YAlB₄ (#191) by r2SCAN -> incompressibility 181 GPa
Nb7Fe6B8 (P6/m) by r2SCAN -> incompressibility 233 GPa
LiSi₂N₃ (#9) by r2SCAN -> incompressibility 182 GPa
SrSnP₂ (#19) by r2SCAN+rVV10 -> incompressibility 49 GPa